At the PET-OMat-S (machine-learned potential) level, Al2 Hf1 in No. 191 shows an atomic volume of 17.7 Å³/atom.